Computed values

When an O atom (bonded to 1 In, 2 Ga and 1 Zn; to 1 In, 1 Ga and 1 Zn without the defect; 3.21 Å from the defect) at an O vacancy with one H 4.2 Å away (charge -1; as H on metal; the missing O was bonded to 1 In and 3 Zn; the metals nearest to the vacant site are Ga at 1.5 Å, In at 1.8 Å, Zn at 2.5 Å, Zn at 2.6 Å and Zn at 3.3 Å) in amorphous In-Ga-Zn oxide (In:Ga:Zn = 1:1:4) is calculated with DFT-r2SCAN (remark: not checked against measurements; a learned potential made the glass; metals trap two of the electrons, and in HSE06 such forms are almost never as stable as charge +1; without the cell's charged background, about 0.2 eV higher per unit of positive charge; with the core hole its sign may differ), the initial-state O 1s binding-energy shift (relative to its element's mean in the defect-free film) is 0.09 eV and the initial-state O 1s binding-energy shift (relative to the same atom without the defect) is 0.00 eV.
We ran DFT-r2SCAN on an O atom (bonded to 2 Ga and 1 Zn; 2.66 Å from the defect) at interstitial H (charge -1; as a hydroxyl; nearest metals Ga at 2.5 Å, Zn at 2.7 Å, Ga at 2.8 Å, Zn at 2.9 Å and In at 2.9 Å) in amorphous indium gallium zinc oxide with an atomic ratio of In:Ga:Zn = 1:3:6 (remark: not checked against measurements; a learned potential made the glass; metals trap two of the electrons, and in HSE06 such forms are almost never as stable as charge +1; includes a lasting rearrangement of the glass; without the cell's charged background, about 0.2 eV higher per unit of positive charge; with the core hole its sign may differ) and found that its initial-state O 1s binding-energy shift (relative to its element's mean in the defect-free film) is 0.11 eV and its initial-state O 1s binding-energy shift (relative to the same atom without the defect) is 0.37 eV.
When an O atom (bonded to 1 In and 3 Zn; 3.24 Å from the defect) at an O vacancy (charge +2; the missing O was bonded to 1 In and 3 Zn; nearest metals Zn at 1.8 Å, In at 2.5 Å, Zn at 2.5 Å, Zn at 2.6 Å and In at 3.3 Å) in amorphous oxide of In and Zn in the atomic ratio 1:2 is calculated with DFT-r2SCAN (remark: not checked against measurements; a learned potential made the glass; includes a lasting rearrangement of the glass; without the cell's charged background, about 0.2 eV higher per unit of positive charge; with the core hole its sign may differ), the initial-state O 1s binding-energy shift (relative to its element's mean in the defect-free film) is 0.32 eV and the initial-state O 1s binding-energy shift (relative to the same atom without the defect) is -0.07 eV.
When an O atom (bonded to 3 In and 1 Ga; 3.93 Å from the defect) at interstitial H (charge -1; as a hydroxyl; nearest metals Zn at 2.6 Å, Zn at 2.7 Å, In at 2.7 Å, Ga at 3.0 Å and Zn at 3.2 Å) in amorphous indium gallium zinc oxide with an atomic ratio of In:Ga:Zn = 2:1:2 is calculated with DFT-r2SCAN (remark: not checked against measurements; a learned potential made the glass; it may ionize in a larger cell; metals trap two of the electrons, and in HSE06 such forms are almost never as stable as charge +1; includes a lasting rearrangement of the glass; without the cell's charged background, about 0.2 eV higher per unit of positive charge; with the core hole its sign may differ), the initial-state O 1s binding-energy shift (relative to its element's mean in the defect-free film) is -0.07 eV and the initial-state O 1s binding-energy shift (relative to the same atom without the defect) is -0.12 eV.
When an O atom (bonded to 2 Ga and 1 Zn; 3.53 Å from the defect) at an O vacancy holding one H (charge -1; as H on metal; the missing O was bonded to 2 In and 2 Zn; nearest metals Zn at 1.8 Å, Zn at 1.9 Å, In at 2.4 Å, In at 3.1 Å and Zn at 3.5 Å) in amorphous indium gallium zinc oxide with an atomic ratio of In:Ga:Zn = 2:1:3 is calculated with DFT-r2SCAN (remark: not checked against measurements; a learned potential made the glass; the structure isn't a minimum in HSE06; it may ionize in a larger cell; metals trap two of the electrons, and in HSE06 such forms are almost never as stable as charge +1; without the cell's charged background, about 0.2 eV higher per unit of positive charge; with the core hole its sign may differ), the initial-state O 1s binding-energy shift (relative to its element's mean in the defect-free film) is -0.38 eV and the initial-state O 1s binding-energy shift (relative to the same atom without the defect) is -0.13 eV.
When an O atom (bonded to 1 In, 1 Ga and 1 Zn; 3.44 Å from the defect) at an O vacancy holding one H (charge -1; as H on metal; the missing O was bonded to 3 In; nearest metals In at 1.7 Å, In at 1.8 Å, In at 2.2 Å, Zn at 3.1 Å and In at 3.2 Å) in glassy InGaZnO4 is calculated with DFT-r2SCAN (remark: not checked against measurements; a learned potential made the glass; it may ionize in a larger cell; metals trap two of the electrons, and in HSE06 such forms are almost never as stable as charge +1; without the cell's charged background, about 0.2 eV higher per unit of positive charge; with the core hole its sign may differ), the initial-state O 1s binding-energy shift (relative to its element's mean in the defect-free film) is -0.44 eV and the initial-state O 1s binding-energy shift (relative to the same atom without the defect) is 0.04 eV.
When an O atom (bonded to 3 In and 1 Ga; 2.38 Å from the defect) at interstitial H (charge -1; as a hydroxyl; nearest metals In at 2.5 Å, In at 2.6 Å, In at 2.7 Å, In at 2.7 Å and In at 3.0 Å) in amorphous In-Ga-Zn oxide (In:Ga:Zn = 10:1:1) is calculated with DFT-r2SCAN (remark: not checked against measurements; a learned potential made the glass; it may ionize in a larger cell; metals trap two of the electrons, and in HSE06 such forms are almost never as stable as charge +1; includes a lasting rearrangement of the glass; without the cell's charged background, about 0.2 eV higher per unit of positive charge; with the core hole its sign may differ), the initial-state O 1s binding-energy shift (relative to its element's mean in the defect-free film) is 0.22 eV and the initial-state O 1s binding-energy shift (relative to the same atom without the defect) is 0.16 eV.
We ran DFT-r2SCAN on an O atom (bonded to 3 In and 1 Ga; 3.09 Å from the defect) at interstitial H (charge -1; as a hydroxyl; nearest metals Ga at 2.5 Å, In at 2.5 Å, In at 2.7 Å, In at 2.7 Å and In at 2.8 Å) in amorphous oxide of In and Ga in the atomic ratio 1:1 (remark: not checked against measurements; a learned potential made the glass; it may ionize in a larger cell; metals trap two of the electrons, and in HSE06 such forms are almost never as stable as charge +1; includes a lasting rearrangement of the glass; without the cell's charged background, about 0.2 eV higher per unit of positive charge; with the core hole its sign may differ) and found that its initial-state O 1s binding-energy shift (relative to its element's mean in the defect-free film) is 0.36 eV and its initial-state O 1s binding-energy shift (relative to the same atom without the defect) is 0.52 eV.
When an O atom (bonded to 1 Ga and 3 Zn; 3.98 Å from the defect) at interstitial H (charge -1; as a hydroxyl; nearest metals Zn at 2.2 Å, Zn at 2.4 Å, Zn at 2.4 Å, Zn at 2.4 Å and Zn at 2.7 Å) in amorphous oxide of Ga and Zn in the atomic ratio 1:2 is calculated with DFT-r2SCAN (remark: not checked against measurements; a learned potential made the glass; metals trap two of the electrons, and in HSE06 such forms are almost never as stable as charge +1; includes a lasting rearrangement of the glass; without the cell's charged background, about 0.2 eV higher per unit of positive charge; with the core hole its sign may differ), the initial-state O 1s binding-energy shift (relative to its element's mean in the defect-free film) is -0.37 eV and the initial-state O 1s binding-energy shift (relative to the same atom without the defect) is 0.30 eV.
We ran DFT-r2SCAN on an O atom (bonded to 1 In and 2 Ga; 2.59 Å from the defect) at an O vacancy with one H 2.8 Å away (charge -1; as H on metal; the missing O was bonded to 2 In and 2 Ga; the metals nearest to the vacant site are In at 1.8 Å, Ga at 1.9 Å, In at 2.2 Å, Ga at 2.5 Å and Ga at 3.6 Å) in amorphous oxide of In and Ga in the atomic ratio 2:1 (remark: not checked against measurements; a learned potential made the glass; metals trap two of the electrons, and in HSE06 such forms are almost never as stable as charge +1; includes a lasting rearrangement of the glass; without the cell's charged background, about 0.2 eV higher per unit of positive charge; with the core hole its sign may differ) and found that its initial-state O 1s binding-energy shift (relative to its element's mean in the defect-free film) is 0.07 eV and its initial-state O 1s binding-energy shift (relative to the same atom without the defect) is -0.07 eV.
When an O atom (bonded to 1 In, 2 Ga and 1 Zn; 2.39 Å from the defect) at an O vacancy with one H 2.8 Å away (charge -1; as H on metal; the missing O was bonded to 2 In, 1 Ga and 1 Zn; the metals nearest to the vacant site are In at 1.5 Å, In at 2.1 Å, Zn at 2.2 Å, Ga at 2.2 Å and Ga at 3.4 Å) in amorphous In-Ga-Zn oxide (In:Ga:Zn = 3:1:2) is calculated with DFT-r2SCAN (remark: not checked against measurements; a learned potential made the glass; metals trap two of the electrons, and in HSE06 such forms are almost never as stable as charge +1; without the cell's charged background, about 0.2 eV higher per unit of positive charge; with the core hole its sign may differ), the initial-state O 1s binding-energy shift (relative to its element's mean in the defect-free film) is 0.81 eV and the initial-state O 1s binding-energy shift (relative to the same atom without the defect) is -0.23 eV.
We ran DFT-r2SCAN on an O atom (of a hydroxyl; neighbours In at 2.06 Å (which has 6 O), In at 2.42 Å (5 O); H at 0.983 Å; 0.98 Å from the defect) at interstitial H (charge +1; as a hydroxyl; nearest metals Ga at 2.4 Å, In at 2.6 Å, Zn at 2.9 Å, In at 3.1 Å and In at 3.2 Å) in amorphous indium gallium zinc oxide with an atomic ratio of In:Ga:Zn = 5:1:6 (remark: not checked against measurements; a learned potential made the glass; without the cell's charged background, about 0.2 eV higher per unit of positive charge; with the core hole its sign may differ) and found that its initial-state O 1s binding-energy shift (relative to its element's mean in the defect-free film) is 0.22 eV and its initial-state O 1s binding-energy shift (relative to the same atom without the defect) is 0.15 eV.
We ran DFT-r2SCAN on an O atom (bonded to 1 In and 3 Zn; 3.54 Å from the defect) at interstitial H (charge +1; as a hydroxyl; nearest metals In at 2.6 Å, Zn at 2.6 Å, In at 2.7 Å, In at 2.7 Å and In at 3.0 Å) in amorphous oxide of In and Zn in the atomic ratio 2:1 (remark: not checked against measurements; a learned potential made the glass; includes a lasting rearrangement of the glass; without the cell's charged background, about 0.2 eV higher per unit of positive charge; with the core hole its sign may differ) and found that its initial-state O 1s binding-energy shift (relative to its element's mean in the defect-free film) is 0.29 eV and its initial-state O 1s binding-energy shift (relative to the same atom without the defect) is -0.01 eV.
When an O atom (bonded to 2 In and 3 Zn; 3.18 Å from the defect) at an O vacancy with one H 2.2 Å away (charge -1; as H on metal; the missing O was bonded to 2 In and 1 Zn; the metals nearest to the vacant site are In at 1.6 Å, In at 1.8 Å, Zn at 2.3 Å, In at 3.2 Å and In at 3.3 Å) in amorphous oxide of In and Zn in the atomic ratio 1:1 is calculated with DFT-r2SCAN (remark: not checked against measurements; a learned potential made the glass; the structure isn't a minimum in HSE06; it may ionize in a larger cell; metals trap two of the electrons, and in HSE06 such forms are almost never as stable as charge +1; without the cell's charged background, about 0.2 eV higher per unit of positive charge; with the core hole its sign may differ), the initial-state O 1s binding-energy shift (relative to its element's mean in the defect-free film) is 0.07 eV and the initial-state O 1s binding-energy shift (relative to the same atom without the defect) is 0.03 eV.
We ran DFT-r2SCAN on an O atom (bonded to 3 Ga; 3.56 Å from the defect) at interstitial H (charge -1; as H on metal; nearest metals Ga at 1.5 Å, Ga at 2.8 Å, Ga at 3.0 Å, Ga at 3.3 Å and In at 3.4 Å) in amorphous In-Ga oxide (In:Ga = 1:2) (remark: not checked against measurements; a learned potential made the glass; usually not the lowest form at this charge; without the cell's charged background, about 0.2 eV higher per unit of positive charge; with the core hole its sign may differ) and found that its initial-state O 1s binding-energy shift (relative to its element's mean in the defect-free film) is 0.10 eV and its initial-state O 1s binding-energy shift (relative to the same atom without the defect) is 0.26 eV.
When an O atom (bonded to 1 In, 1 Ga and 1 Zn; 2.64 Å from the defect) at an O vacancy holding two H (charge 0; as two H on metals; the missing O was bonded to 2 Ga and 1 Zn; nearest metals Ga at 1.7 Å, Zn at 2.6 Å, Ga at 2.6 Å, Ga at 3.1 Å and Ga at 3.1 Å) in amorphous indium gallium zinc oxide with an atomic ratio of In:Ga:Zn = 1:2:1 is calculated with DFT-r2SCAN (remark: not checked against measurements; a learned potential made the glass; includes a lasting rearrangement of the glass; with the core hole its sign may differ), the initial-state O 1s binding-energy shift (relative to its element's mean in the defect-free film) is -0.47 eV and the initial-state O 1s binding-energy shift (relative to the same atom without the defect) is -0.14 eV.
We ran DFT-r2SCAN on an O atom (bonded to 1 Ga and 2 Zn; 3.08 Å from the defect) at an O vacancy (charge +2; the missing O was bonded to 2 In and 1 Ga; nearest metals In at 1.7 Å, Ga at 2.1 Å, In at 2.5 Å, Ga at 2.8 Å and Zn at 3.0 Å) in amorphous indium gallium zinc oxide with an atomic ratio of In:Ga:Zn = 2:3:1 (remark: not checked against measurements; a learned potential made the glass; includes a lasting rearrangement of the glass; without the cell's charged background, about 0.2 eV higher per unit of positive charge; with the core hole its sign may differ) and found that its initial-state O 1s binding-energy shift (relative to its element's mean in the defect-free film) is 0.29 eV and its initial-state O 1s binding-energy shift (relative to the same atom without the defect) is 0.35 eV.
We ran DFT-r2SCAN on an O atom (bonded to 1 In and 2 Ga; to 2 In and 2 Ga without the defect; 2.70 Å from the defect) at interstitial H (charge -1; as H on metal; nearest metals In at 1.8 Å, In at 2.0 Å, Ga at 2.8 Å, Ga at 2.8 Å and In at 3.2 Å) in amorphous oxide of In and Ga in the atomic ratio 1:5 (remark: not checked against measurements; a learned potential made the glass; usually not the lowest form at this charge; includes a lasting rearrangement of the glass; without the cell's charged background, about 0.2 eV higher per unit of positive charge; with the core hole its sign may differ) and found that its initial-state O 1s binding-energy shift (relative to its element's mean in the defect-free film) is -0.53 eV and its initial-state O 1s binding-energy shift (relative to the same atom without the defect) is -0.25 eV.
We ran DFT-r2SCAN on an O atom (bonded to 4 In; 3.04 Å from the defect) at an O vacancy (charge +2; the missing O was bonded to 3 In; nearest metals In at 1.9 Å, In at 2.1 Å, In at 3.0 Å, In at 3.6 Å and In at 3.7 Å) in amorphous oxide of In and Zn in the atomic ratio 5:1 (remark: not checked against measurements; a learned potential made the glass; includes a lasting rearrangement of the glass; without the cell's charged background, about 0.2 eV higher per unit of positive charge; with the core hole its sign may differ) and found that its initial-state O 1s binding-energy shift (relative to its element's mean in the defect-free film) is 0.12 eV and its initial-state O 1s binding-energy shift (relative to the same atom without the defect) is -0.08 eV.
When an O atom (bonded to 2 Ga and 1 Zn; 3.78 Å from the defect) at an O vacancy (charge +2; the missing O was bonded to 3 Ga; nearest metals Ga at 2.0 Å, Ga at 2.1 Å, Ga at 2.7 Å, Ga at 2.9 Å and Ga at 3.3 Å) in amorphous oxide of Ga and Zn in the atomic ratio 5:1 is calculated with DFT-r2SCAN (remark: not checked against measurements; a learned potential made the glass; includes a lasting rearrangement of the glass; without the cell's charged background, about 0.2 eV higher per unit of positive charge; with the core hole its sign may differ), the initial-state O 1s binding-energy shift (relative to its element's mean in the defect-free film) is 0.28 eV and the initial-state O 1s binding-energy shift (relative to the same atom without the defect) is 0.59 eV.
When an O atom (bonded to 1 In, 2 Ga and 1 Zn; 2.64 Å from the defect) at an O vacancy (charge 0; the missing O was bonded to 2 In, 1 Ga and 1 Zn; nearest metals In at 1.7 Å, Ga at 1.8 Å, Zn at 2.2 Å, In at 2.4 Å and In at 3.4 Å) in amorphous In-Ga-Zn oxide (In:Ga:Zn = 3:2:1) is calculated with DFT-r2SCAN (remark: not checked against measurements; a learned potential made the glass; with the core hole its sign may differ), the initial-state O 1s binding-energy shift (relative to its element's mean in the defect-free film) is 0.83 eV and the initial-state O 1s binding-energy shift (relative to the same atom without the defect) is 0.41 eV.
We ran DFT-r2SCAN on an O atom (bonded to 1 In and 2 Ga; 3.88 Å from the defect) at an O vacancy holding one H (charge +1; as H on metal; the missing O was bonded to 3 In and 1 Ga; nearest metals Ga at 1.8 Å, In at 2.2 Å, In at 2.3 Å, In at 2.8 Å and Ga at 3.4 Å) in amorphous oxide of In and Ga in the atomic ratio 3:1 (remark: not checked against measurements; a learned potential made the glass; without the cell's charged background, about 0.2 eV higher per unit of positive charge; with the core hole its sign may differ) and found that its initial-state O 1s binding-energy shift (relative to its element's mean in the defect-free film) is 0.55 eV and its initial-state O 1s binding-energy shift (relative to the same atom without the defect) is 0.12 eV.
We ran DFT-r2SCAN on an O atom (neighbours Zn at 1.91 Å (which has 4 O), In at 2.08 Å (5 O), Zn at 2.21 Å (4 O), In at 2.25 Å (6 O); 2.56 Å from the defect) at an O vacancy holding one H (charge -1; as H on metal; the missing O was bonded to 3 In and 1 Zn; nearest metals In at 1.6 Å, In at 2.0 Å, Zn at 2.1 Å, In at 2.7 Å and In at 3.4 Å) in amorphous indium gallium zinc oxide with an atomic ratio of In:Ga:Zn = 5:1:3 (remark: not checked against measurements; a learned potential made the glass; it may ionize in a larger cell; metals trap two of the electrons, and in HSE06 such forms are almost never as stable as charge +1; without the cell's charged background, about 0.2 eV higher per unit of positive charge; with the core hole its sign may differ) and found that its initial-state O 1s binding-energy shift (relative to its element's mean in the defect-free film) is -0.14 eV and its initial-state O 1s binding-energy shift (relative to the same atom without the defect) is -0.39 eV.
We ran DFT-r2SCAN on an O atom (bonded to 3 Ga; 3.05 Å from the defect) at an O vacancy with one H 2.0 Å away (charge -1; as H on metal; the missing O was bonded to 2 Ga and 2 Zn; the metals nearest to the vacant site are Ga at 1.5 Å, Zn at 1.6 Å, Ga at 2.0 Å, Zn at 2.7 Å and Zn at 2.8 Å) in amorphous oxide of Ga and Zn in the atomic ratio 2:1 (remark: not checked against measurements; a learned potential made the glass; metals trap two of the electrons; without the cell's charged background, about 0.2 eV higher per unit of positive charge; with the core hole its sign may differ) and found that its initial-state O 1s binding-energy shift (relative to its element's mean in the defect-free film) is -0.19 eV and its initial-state O 1s binding-energy shift (relative to the same atom without the defect) is -0.20 eV.
When an O atom (bonded to 2 Ga and 1 Zn; 2.78 Å from the defect) at an O vacancy holding one H (charge -1; as H on metal; the missing O was bonded to 2 Ga and 1 Zn; nearest metals Ga at 1.8 Å, Ga at 1.8 Å, Zn at 2.4 Å, Zn at 3.0 Å and Zn at 3.3 Å) in amorphous oxide of Ga and Zn in the atomic ratio 1:1 is calculated with DFT-r2SCAN (remark: not checked against measurements; a learned potential made the glass; metals trap two of the electrons; without the cell's charged background, about 0.2 eV higher per unit of positive charge; with the core hole its sign may differ), the initial-state O 1s binding-energy shift (relative to its element's mean in the defect-free film) is -0.15 eV and the initial-state O 1s binding-energy shift (relative to the same atom without the defect) is -0.17 eV.
When an O atom (bonded to 2 In and 2 Zn; 2.51 Å from the defect) at an O vacancy with one H 2.9 Å away (charge -1; as H on metal; the missing O was bonded to 2 In, 1 Ga and 1 Zn; the metals nearest to the vacant site are In at 1.4 Å, Ga at 1.7 Å, In at 2.5 Å, Zn at 2.5 Å and In at 3.6 Å) in amorphous In-Ga-Zn oxide (In:Ga:Zn = 3:1:1) is calculated with DFT-r2SCAN (remark: not checked against measurements; a learned potential made the glass; metals trap two of the electrons, and in HSE06 such forms are almost never as stable as charge +1; without the cell's charged background, about 0.2 eV higher per unit of positive charge; with the core hole its sign may differ), the initial-state O 1s binding-energy shift (relative to its element's mean in the defect-free film) is -0.07 eV and the initial-state O 1s binding-energy shift (relative to the same atom without the defect) is -0.07 eV.
We ran DFT-r2SCAN on an O atom (bonded to 2 In and 2 Zn; 2.49 Å from the defect) at an O vacancy with one H 3.5 Å away (charge -1; as H on metal; the missing O was bonded to 3 In and 1 Zn; the metals nearest to the vacant site are In at 1.9 Å, In at 2.2 Å, In at 2.2 Å, In at 2.4 Å and Zn at 2.9 Å) in amorphous In-Ga-Zn oxide (In:Ga:Zn = 4:2:3) (remark: not checked against measurements; a learned potential made the glass; it may ionize in a larger cell; metals trap two of the electrons, and in HSE06 such forms are almost never as stable as charge +1; without the cell's charged background, about 0.2 eV higher per unit of positive charge; with the core hole its sign may differ) and found that its initial-state O 1s binding-energy shift (relative to its element's mean in the defect-free film) is -0.60 eV and its initial-state O 1s binding-energy shift (relative to the same atom without the defect) is -0.09 eV.
When an O atom (bonded to 2 In and 1 Ga; 2.75 Å from the defect) at an O vacancy (charge 0; the missing O was bonded to 1 In and 2 Ga; nearest metals Ga at 1.8 Å, In at 1.8 Å, Ga at 2.8 Å, Ga at 3.3 Å and Zn at 3.3 Å) in amorphous indium gallium zinc oxide with an atomic ratio of In:Ga:Zn = 1:3:2 is calculated with DFT-r2SCAN (remark: not checked against measurements; a learned potential made the glass; with the core hole its sign may differ), the initial-state O 1s binding-energy shift (relative to its element's mean in the defect-free film) is -0.35 eV and the initial-state O 1s binding-energy shift (relative to the same atom without the defect) is -0.41 eV.
When an O atom (bonded to 3 In; 3.42 Å from the defect) at interstitial H (charge -1; as H on metal; nearest metals Ga at 1.6 Å, Zn at 1.8 Å, In at 2.5 Å, Zn at 2.7 Å and Ga at 3.1 Å) in amorphous indium gallium zinc oxide with an atomic ratio of In:Ga:Zn = 4:1:1 is calculated with DFT-r2SCAN (remark: not checked against measurements; a learned potential made the glass; usually not the lowest form at this charge; includes a lasting rearrangement of the glass; without the cell's charged background, about 0.2 eV higher per unit of positive charge; with the core hole its sign may differ), the initial-state O 1s binding-energy shift (relative to its element's mean in the defect-free film) is -0.68 eV and the initial-state O 1s binding-energy shift (relative to the same atom without the defect) is 0.13 eV.
When an O atom (bonded to 1 In and 3 Zn; 2.94 Å from the defect) at an O vacancy (charge +2; the missing O was bonded to 1 In and 3 Zn; nearest metals Zn at 1.7 Å, Zn at 1.9 Å, Zn at 2.5 Å, In at 2.7 Å and Zn at 3.3 Å) in amorphous oxide of In and Zn in the atomic ratio 1:5 is calculated with DFT-r2SCAN (remark: not checked against measurements; a learned potential made the glass; includes a lasting rearrangement of the glass; without the cell's charged background, about 0.2 eV higher per unit of positive charge; with the core hole its sign may differ), the initial-state O 1s binding-energy shift (relative to its element's mean in the defect-free film) is 0.03 eV and the initial-state O 1s binding-energy shift (relative to the same atom without the defect) is 0.08 eV.
When an O atom (bonded to 1 In and 2 Ga; 2.52 Å from the defect) (the lower in shift of 2 such) at an O vacancy holding one H (charge -1; as H on metal; the missing O was bonded to 1 In and 2 Ga; nearest metals Ga at 1.8 Å, Ga at 2.0 Å, In at 2.5 Å, Zn at 3.3 Å and Ga at 3.4 Å) in amorphous indium gallium zinc oxide with an atomic ratio of In:Ga:Zn = 1:4:1 is calculated with DFT-r2SCAN (remark: not checked against measurements; a learned potential made the glass; it may ionize in a larger cell; metals trap two of the electrons, and in HSE06 such forms are almost never as stable as charge +1; without the cell's charged background, about 0.2 eV higher per unit of positive charge; with the core hole its sign may differ), the initial-state O 1s binding-energy shift (relative to its element's mean in the defect-free film) is -0.04 eV and the initial-state O 1s binding-energy shift (relative to the same atom without the defect) is 0.14 eV.
We ran DFT-r2SCAN on an O atom (bonded to 1 In and 3 Zn; 3.41 Å from the defect) at interstitial H (charge -1; as H on metal; nearest metals Zn at 1.6 Å, Zn at 1.9 Å, In at 2.2 Å, Zn at 3.0 Å and Zn at 3.1 Å) in amorphous In-Zn oxide (In:Zn = 1:3) (remark: not checked against measurements; a learned potential made the glass; usually not the lowest form at this charge; without the cell's charged background, about 0.2 eV higher per unit of positive charge; with the core hole its sign may differ) and found that its initial-state O 1s binding-energy shift (relative to its element's mean in the defect-free film) is 0.21 eV and its initial-state O 1s binding-energy shift (relative to the same atom without the defect) is 0.03 eV.